Computed values

[r2SCAN+rVV10] NaLiPaTe3 (No. 63): EFG tensor eigenvalue Vzz for Na = 0.28 ×10²¹ V/m², Na-site field-gradient asymmetry parameter = 0.79, magnitude of the Na quadrupole coupling constant = 0.715 MHz, highest Na NQR frequency = 0.393 MHz, EFG tensor eigenvalue Vzz for Li = -0.022 ×10²¹ V/m², Li-site field-gradient asymmetry parameter = 0.36
[r2SCAN+rVV10] CaSn2GeTe4 (P2/m): EFG tensor eigenvalue Vzz for Ca = -0.32 ×10²¹ V/m², Ca-site field-gradient asymmetry parameter = 0.96, magnitude of the Ca quadrupole coupling constant = 0.313 MHz, highest Ca NQR frequency = 0.060 MHz, EFG tensor eigenvalue Vzz for Ge = 1.19 ×10²¹ V/m², Ge-site field-gradient asymmetry parameter = 0.33
[r2SCAN meta-GGA] barite-type calcium sulfate: EFG tensor eigenvalue Vzz for Ca = -2.94 ×10²¹ V/m², Ca-site field-gradient asymmetry parameter = 0.52, magnitude of the Ca quadrupole coupling constant = 2.90 MHz, highest Ca NQR frequency = 0.604 MHz, EFG tensor eigenvalue Vzz for S = -0.38 ×10²¹ V/m², S-site field-gradient asymmetry parameter = 0.24
[r2SCAN+rVV10] Cs3Sb2I9 (cesium antimony iodide) (No. 164): EFG tensor eigenvalue Vzz for Sb = -2.84 ×10²¹ V/m², Sb-site field-gradient asymmetry parameter = 0.00, magnitude of the Sb quadrupole coupling constant = 37.3 MHz, highest Sb NQR frequency = 11.2 MHz
[r2SCAN+rVV10] Ca3SbP (P21/c): EFG tensor eigenvalue Vzz for Sb = -3.50 ×10²¹ V/m², Sb-site field-gradient asymmetry parameter = 0.56, magnitude of the Sb quadrupole coupling constant = 45.9 MHz, highest Sb NQR frequency = 13.1 MHz, EFG tensor eigenvalue Vzz for P = -2.00 ×10²¹ V/m², P-site field-gradient asymmetry parameter = 0.42
[r2SCAN meta-GGA] Y3NiAl (Pnma): EFG tensor eigenvalue Vzz for Ni = 2.18 ×10²¹ V/m², Ni-site field-gradient asymmetry parameter = 0.56, magnitude of the Ni quadrupole coupling constant = 8.55 MHz, highest Ni NQR frequency = 4.50 MHz, EFG tensor eigenvalue Vzz for Al = 1.10 ×10²¹ V/m², Al-site field-gradient asymmetry parameter = 0.31
[r2SCAN meta-GGA] CaMg2Zn6 (No. 191): EFG tensor eigenvalue Vzz for Ca = 0.58 ×10²¹ V/m², Ca-site field-gradient asymmetry parameter = 0.00, magnitude of the Ca quadrupole coupling constant = 0.576 MHz, highest Ca NQR frequency = 0.123 MHz, EFG tensor eigenvalue Vzz for Mg = -0.18 ×10²¹ V/m², Mg-site field-gradient asymmetry parameter = 0.00
[r2SCAN+rVV10] AgScSnSe3 (No. 62): EFG tensor eigenvalue Vzz for Ag = -12.5 ×10²¹ V/m², Ag-site field-gradient asymmetry parameter = 0.22, EFG tensor eigenvalue Vzz for Sc = -2.80 ×10²¹ V/m², Sc-site field-gradient asymmetry parameter = 0.67, magnitude of the Sc quadrupole coupling constant = 14.9 MHz, highest Sc NQR frequency = 3.04 MHz
[r2SCAN meta-GGA] La10In3Te3 (No. 189): EFG tensor eigenvalue Vzz for In = 4.52 ×10²¹ V/m², In-site field-gradient asymmetry parameter = 0.72, magnitude of the In quadrupole coupling constant = 84.3 MHz, highest In NQR frequency = 13.4 MHz, EFG tensor eigenvalue Vzz for Te = 3.73 ×10²¹ V/m², Te-site field-gradient asymmetry parameter = 0.59
[r2SCAN meta-GGA] Sc2RuGa3 (No. 166): EFG tensor eigenvalue Vzz for Sc = 1.33 ×10²¹ V/m², Sc-site field-gradient asymmetry parameter = 0.00, magnitude of the Sc quadrupole coupling constant = 7.08 MHz, highest Sc NQR frequency = 1.52 MHz, EFG tensor eigenvalue Vzz for Ru = 3.77 ×10²¹ V/m², Ru-site field-gradient asymmetry parameter = 0.00
[r2SCAN+U] AcMo(BO3)2 (R-3): EFG tensor eigenvalue Vzz for B = 2.75 ×10²¹ V/m², B-site field-gradient asymmetry parameter = 0.00, magnitude of the B quadrupole coupling constant = 2.70 MHz, highest B NQR frequency = 1.35 MHz, EFG tensor eigenvalue Vzz for O = -6.14 ×10²¹ V/m², O-site field-gradient asymmetry parameter = 0.92
[r2SCAN meta-GGA] La3RuPt (No. 62): EFG tensor eigenvalue Vzz for Ru = -9.49 ×10²¹ V/m², Ru-site field-gradient asymmetry parameter = 0.93, magnitude of the Ru quadrupole coupling constant = 106 MHz, highest Ru NQR frequency = 28.2 MHz